{"formula": "reaction Co(EtCp)* + H* → Co* + EtCpH* on Co/Si-terminated CoSi2(110)", "case": "EtCpH: 1-ethylcyclopentadiene", "xc": "harmonic transition-state theory on r2SCAN+rVV10//rev-vdW-DF2", "remark": "the same calculation in rev-vdW-DF2 missed its lab check on barriers", "log10 of the forward rate constant in s⁻¹ (200 °C, per site at unit coverages)": 3.5, "log10 of the forward rate constant in s⁻¹ (300 °C, per site at unit coverages)": 5.2, "log10 of the forward rate constant in s⁻¹ (400 °C, per site at unit coverages)": 6.5, "log10 of the backward rate constant in s⁻¹ (300 °C, per site at unit coverages)": 2.8}
{"formula": "bare TiC(100) surface", "case": "ordered monolayer of the carboxylic acid C5H10O2 (R-COOH → RCOO* + ½ H2, R = butyl), packing density 4.29 molecules/nm², 2 per supercell", "xc": "rev-vdW-DF2", "remark": "this kind of calculation missed its lab check; such tilts were far too large", "mean tilt of the tails from the surface normal [degrees]": 50}
{"formula": "a single Ni adatom on Al(111) under 1.5% of biaxial tension", "xc": "r2SCAN+rVV10", "distance to the nearest Al atom (at its lowest site) [Å]": 2.22, "height above the clean surface's outermost atom (at its lowest site) [Å]": 1.32, "Bader charge (at its lowest site) [e]": -1.95, "magnitude of its Hirshfeld spin moment (at its lowest site) [μB]": 0.00, "energy in the hcp hollow less that in the fcc hollow [eV]": -0.032}
{"formula": "aqueous cleavage of the Zn-O bond of Zn(OH)(H2O)2-OZn(OH)(H2O)2 (a cluster model of an oxide of In, Ga, Zn or Sn, such as IGZO or ITO) by Cl⁻", "case": "1 M etchant, 3 more waters treated explicitly, bond from the metal to the incoming group forms first", "xc": "ωB97M-V/SMD//B3LYP-D4", "remark": "this method missed its lab check; the metal has fewer neighbors than in many solids, so may react far more easily than its film; the metal may hold too few waters; ωB97M-V's barriers on metals are below measured ones; forms with a further bridge, which can be much lower, were left out", "Gibbs energy barrier at 25 °C (largest rise from the reactants or any minimum reached first) [kJ/mol]": 42.2, "log10 of the Eyring rate per bond in s⁻¹ (25 °C, 1 mol/L of etchant)": 5.4}
{"formula": "a-In-Zn-O (cation ratio In:Zn = 1:5)", "case": "H atom (of a hydroxyl; nearest O at 0.997 and 1.69 Å; its O has Zn at 2.01 Å (which has 4 O), Zn at 2.10 Å (4 O), In at 2.15 Å (5 O)) at interstitial H (charge +1; as a hydroxyl; nearest metals Zn at 2.4 Å, Zn at 2.4 Å, Zn at 2.5 Å, Zn at 2.6 Å and Zn at 2.7 Å)", "xc": "HSE06 on r2SCAN geometries", "remark": "such values missed their lab check, which had only other elements; a learned potential made the glass; includes a lasting rearrangement of the glass", "quadrupole coupling C_Q of ²H [MHz]": 0.202, "field-gradient asymmetry η": 0.03}
{"formula": "reaction CH* → C* + H* on Sc/Si-terminated ScSi(010) (axes c < a < b)", "xc": "r2SCAN+rVV10//rev-vdW-DF2", "remark": "not checked against measurements", "reaction energy (each species adsorbed separately) [eV]": 0.59}
{"formula": "TiN(001)/m-ZrO2(010)/TiN(001) (+5.5 O/nm²)", "case": "Zr atom (bonded to 6 O at 2.04 to 2.26 Å and 1 F at 2.21 Å; bonded to the added F; 3.4 Å into the monoclinic ZrO2(010) from the electrode's outer plane) at interstitial F (2.1 Å into the monoclinic ZrO2(010) from the electrode's outer plane) in a stack", "xc": "LAK ΔSCF on r2SCAN geometries", "remark": "atoms' shifts narrowly missed their lab check; one small model of the interface; includes a wider rearrangement of the stack; a final state screened by an electron from the metal, up to 1 eV under the poorly screened one; the oxide's binding energies are probably too high", "difference of the Zr 3d binding energy from that of gaseous ZrF4 (the solid's counted from the Fermi level, and the gas's from the vacuum level) [eV]": -9.08}
{"formula": "N on O's site in amorphous In-Ga-Zn oxide (In:Ga:Zn = 3:1:1)", "case": "at an O site originally bonded to Zn at 1.92 Å, In at 2.06 Å, In at 2.08 Å", "xc": "DD-PBE0", "remark": "a learned potential made the glass; not checked against measurements, and a related check on crystals missed; one site in one model; includes a lasting rearrangement of the glass", "transition level below conduction band (+1/-1) [eV]": 0.79, "transition level above valence band (+1/-1) [eV]": 2.14}
{"formula": "Al1 N1", "case": "Zn-on-Al substitution adjacent to a Zn-on-Al substitution (Zn_{Al}–Zn_{Al}), charge -1, spin 1/2, about Cs symmetry, nucleus: Zn with 4 N at 1.99 to 2.04 Å, part of the defect, 2.03 Å from the atom with the most spin", "xc": "PBEsol on HSE06 geometries", "remark": "the isotropic part lacks core polarization", "isotropic ⁶⁷Zn hyperfine coupling a [MHz]": -15.6, "axial ⁶⁷Zn hyperfine coupling b (A∥ = a + 2b) [MHz]": 4.89}
{"formula": "Li substituting for Ta in amorphous Ta50N32O18", "case": "averaged over sites", "xc": "PBEsol on r2SCAN geometries", "remark": "not checked against measurements; a learned potential made the glass; other atoms move most in some hops; sites were chosen for an easy hop of the host's atom", "barrier to hop into a neighbouring Ta vacancy [eV]": 0.26}
{"formula": "dissociation of adsorbed N2H4 into 2 adsorbed NH2 on Mo(110) at an I precoverage of 6.2 nm⁻²", "case": "1.12 nm² cell", "xc": "harmonic transition-state theory on optB88-vdW//rev-vdW-DF2", "remark": "the same calculation in rev-vdW-DF2 missed its lab check on clean surfaces' barriers; any barrier to entering the layer is left out; only an estimate, as no saddle converged", "log10 of the reaction probability per collision from the gas (300 °C, if the layer doesn't block it)": -0.1}
{"formula": "β-Ga2O3", "sg": "C2/m", "case": "Fe on Ga's site next to In on Ga's site, charge +1, spin 2, on the Ga site with 6 O at a mean 2.00 Å and the Ga site with 6 O at a mean 2.00 Å, about C1 symmetry, nucleus: Ga with 4 O at 1.82 to 1.89 Å, 3.39 Å from the atom with the most spin", "xc": "PBEsol on HSE06 geometries", "remark": "the ground state is unsure; the isotropic part lacks core polarization", "isotropic ⁶⁹Ga hyperfine coupling a [MHz]": 7.55, "axial ⁶⁹Ga hyperfine coupling b (A∥ = a + 2b) [MHz]": 1.16}
{"formula": "rhombohedral LaAlO3", "sg": "R-3c", "case": "Sr on La's site, in its lowest form at each charge", "xc": "HSEsol", "remark": "rough, as the host's stress is far from linear; the supercell may bias an open shell's anisotropy; not checked against measurements", "slope of the formation energy with tensile biaxial strain in the (001) plane (charge 0) [meV/%]": -3, "slope of the formation energy with tensile strain under uniaxial stress along [100] (charge 0, minimum over orientations) [meV/%]": -18, "slope of the formation energy with tensile strain under uniaxial stress along [100] (charge 0, maximum over orientations) [meV/%]": 23}
{"formula": "the reaction (CH3)2NNH2* → N(CH3)2* + NH2* on Ir(111) precovered with 1.9 hfac per nm²", "case": "1.61 nm² cell, hfac: hexafluoroacetylacetonate", "xc": "rev-vdW-DF2", "N-N distance in the transition state (breaking bond) [Å]": 2.10, "magnitude of the transition state's imaginary frequency (rigid slab) [cm-1]": 82, "net Bader charge on the adsorbate in the transition state [e]": 0.09, "zero-point correction to the forward barrier [eV]": -0.13}
{"formula": "thermal ALD of CuAl2 on Al-terminated θ-CuAl2(001) from [Cu(iPr-amd)]2, then Al(CH3)3", "case": "doses: 10 Pa for 2 s then 100 Pa for 10 s, with 5 s purges, iPr-amd: N,N'-diisopropylacetamidinate", "xc": "a mean-field microkinetic model on r2SCAN+rVV10//rev-vdW-DF2 (worse than guessing on published processes)", "remark": "this model missed its lab check; the precursor already loosens a ligand as it lands; the model has no sink for the precursor's carbon, so any that stays limits growth; saturation is unsure, as dense layers rebuild the surface; the cycles deposit an excess of the co-reactant's metal, with solid AlN favoured; the co-reactant alone keeps depositing its own metal", "net Cu growth per cycle (400 °C) [atoms/nm²]": 0.00}
{"formula": "bare, unpassivated NiSi(010) (space group No. 62, Pnma setting, b shortest)", "case": "surface Si atom (bonded to 4 Ni and Si, and to O of the adsorbate; 0.1 Å above the adsorbate-free surface's top heavy atom; one of 2 alike) beside intact adsorbed SO2, adsorption density 0.89 nm⁻²", "xc": "r2SCAN+rVV10", "remark": "the thin slab distorts; the surface is metastable, as it has a lower form", "shortest bond length Si-Ni [Å]": 2.27, "longest bond length Si-Ni [Å]": 2.43, "bond length Si-Si [Å]": 2.49, "bond length Si-O (to the adsorbate) [Å]": 1.72}
{"formula": "NiAl", "sg": "Pm-3m", "case": "Mn-O pair (Mn on Al's site and O off-centre on a vacant Ni site), CsCl type structure, 108-site supercell, 4.52 Å apart, on lattice sites 4.75 Å apart, sharing no host neighbours, O beside 4 Al and 1 Ni", "xc": "PBEsol on rescaled r2SCAN geometries", "remark": "not checked against measurements; may include binding to the vacancy beside O", "binding energy (positive if they attract) [eV]": 0.015}
{"formula": "the aqueous cleavage of the Si-H bond of SiH(SiH3)2-H (a cluster model of silicon) by F⁻", "case": "6 further explicit waters, etchant at 1 mol/L, associative path", "xc": "ωB97M-V/SMD//B3LYP-D4", "remark": "this method missed its lab check", "Gibbs energy barrier at 25 °C (largest rise from the reactants or any minimum reached first) [kJ/mol]": 107.2, "log10 of the Eyring rate per bond in s⁻¹ (25 °C, 1 mol/L of etchant)": -6.0, "log10 of the second-order Eyring rate constant per bond in L mol⁻¹ s⁻¹ (25 °C, dilute limit)": -6.0}
{"formula": "β-Si3N4", "sg": "P63/m", "case": "Nb on Si's site", "xc": "DD-RSH-CAM", "remark": "less sure for a partly filled d or f shell; this method missed its lab check", "transition level above valence band (-2/-4) [eV]": 6.09, "transition level below conduction band (-2/-4) [eV]": 0.78}
{"formula": "O1 Zn1", "case": "Pd-on-Zn substitution (Pd_{Zn}), spin-3/2 defect with charge +1 in a roughly C_3v configuration", "xc": "r2SCAN on HSE06 geometries", "net spin on all the O atoms [electrons]": 1.31, "net spin on all the Pd atoms [electrons]": 1.60, "net spin on all the Zn atoms [electrons]": 0.09}
{"formula": "Hf-for-N substitution in a suspended h-BN monolayer", "xc": "r2SCAN+rVV10+SOC", "remark": "such values missed their lab check", "transition level above valence band (+2/+1) [eV]": -1.55, "transition level relative to the vacuum level (+2/+1) [eV]": -7.59}
{"formula": "gas-phase ligand-exchange reaction InCl3 + BBr3 → InBrCl2 + BBr2Cl", "xc": "ωB97X-D3(BJ)", "reaction entropy at 298 K and 1 bar [J/(mol K)]": 16.5, "zero-point contribution to the reaction enthalpy [kJ/mol]": 0.6}
{"formula": "Mg1 O1", "case": "Cd-on-Mg substitution (Cd_{Mg}), charge +1, spin 1/2, about D2h symmetry, nucleus: O with 6 Mg at 2.07 to 2.12 Å, 2.94 Å from the atom with the most spin, mean of 4 alike", "xc": "DD-PBE0 on HSE06 geometries", "isotropic ¹⁷O hyperfine coupling a [MHz]": -0.66, "axial ¹⁷O hyperfine coupling b (A∥ = a + 2b) [MHz]": -1.32, "quadrupole coupling eQVzz/h of ¹⁷O [MHz]": 0.13, "net spin on the atom (in its Voronoi cell) [electrons]": 0.007}
{"formula": "amorphous InGaZnO4", "case": "Zn atom (neighbours O at 1.95, 1.96, 2.04 and 2.10 Å; nearest metal Zn at 2.89 Å; 2.23 Å from the defect) at an O vacancy (charge +2; the missing O was bonded to 1 In, 1 Ga and 2 Zn; nearest metals Zn at 2.2 Å, Zn at 2.4 Å, Ga at 2.5 Å, In at 2.6 Å and Ga at 3.5 Å)", "xc": "r²SCAN", "remark": "not checked against measurements; a learned potential made the glass; without the cell's charged background, about 0.2 eV higher per unit of positive charge; with the core hole its sign may differ", "initial-state Zn 1s binding-energy shift (relative to its element's mean in the defect-free film) [eV]": 0.50, "initial-state Zn 1s binding-energy shift (relative to the same atom without the defect) [eV]": 0.73}